DFT results

compound	symmetry	system	functional	ΔE_sub [eV]
MoAl₅	R3̄c, no. 167	point defect Hg_Al (next to 9 Al and 3 Mo), 1 of 40 replaced	HSE06	1.13